Calculated properties

- polar orthorhombic (Pca21) HfO2 with Gd on 12.5% of the cation sites and compensating vacancies on 3.12% of the O sites, (111) film at 0% biaxial strain, one quasi-random Hf28Gd4O62 cell, single domain, axis 1 the long one and 3 along the polarization as counted from fluorite: r²SCAN+rVV10 clamped-ion contribution to the piezoelectric constant e33 0.50 C/m², internal-relaxation part of the piezoelectric stress coefficient e33 -1.25 C/m², clamped-ion elastic constant C33 428 GPa